Calculated properties

formula	space group	method	remark	result
rhombohedral Cu3SiSe3	R-3, #148	r²SCANh	-	calculated minimum direct band gap 2.34 eV; calculated energy gap including spin-orbit interaction 2.03 eV; ρ 5.14 g cm⁻³; energy above the convex hull of competing phases 109 meV per atom
hexagonal antimony telluride	P63mc, #186	HSE06	-	calculated minimum direct band gap 0.49 eV
triclinic ordered Cs2Hg0.5Cd0.5Sn	P-1, #2	HSE06	-	calculated minimum direct band gap 0.67 eV
KPrMgCdS4	P3m1	HSE06	4f levels left out	calculated minimum direct band gap 3.18 eV; calculated energy gap including spin-orbit interaction 3.12 eV